We ran r²SCAN+rVV10 shifted to the HSE06 gap on PaTeI2 (space group Cm) and found that its n∞ is 3.45, its high-frequency dielectric constant is 11.9, its index of refraction at 589 nm is 2.58, its long-wavelength birefringence is 1.756, its double refraction for 589 nm light is 0.166 and its direct optical absorption onset E_onset at 1 μm⁻¹ is 0.53 eV.